Formula & Space group & Functional & E_f [eV atom⁻¹] \\
\hline
Ag2PbPBr & Cmmm & LDA & 0.04 \\